Sr2GdMoO6 (P21/c) was studied in r2SCAN+U, Reuss's bound at 300 K, where its Reuss bulk modulus at 300 K by r2SCAN+U equals 137.1 GPa.
Within the Bethe-Salpeter equation (on r2SCAN's bands, from G0W0's gap), Sr2MgGe2O7 (P-421m) is found to have a theoretical photon energy of the first bright exciton (counted from G0W0's gap) of 5.97 eV.
Sc<sub>11</sub>Mg<sub>9</sub>Rh<sub>4</sub> (Cmmm, #65) was studied in r²SCAN, where its formation energy equals -0.38 eV per atom.
half-Heusler YNiSb (temperature: 600, carriers: electrons, doping: 19) was studied in AMSET, without screening, in r2SCAN with spin-orbit coupling, where its mobility of electrons at 600 K by AMSET equals 75 cm²/(V s), its Seebeck coefficient with 10¹⁹ electrons per cm³ at 600 K by AMSET equals -382 μV/K and its peak power factor with electrons at 600 K by AMSET equals 134.2 μW/(cm K²).
Cr<sub>2</sub>SnTeO<sub>8</sub> (Cmmm, #65) was studied in r2SCAN+U, where its magnetic moment equals 0.00 μB per atom.
Zn<sub>2</sub>Fe<sub>3</sub>CrO<sub>8</sub> (R-3m, #166) was studied in r2SCAN+U, where its density equals 5.33 g/cm³ and its energy above competing phases equals 0 meV/atom.
GaOF (P4<sub>1</sub>2<sub>1</sub>2, #92) was studied in r²SCAN, where its theoretical band gap equals 3.79 eV.
Li<sub>4</sub>WO<sub>5</sub> (I4, #79) was studied in r²SCAN, where its volume equals 8.8 Å³ per atom.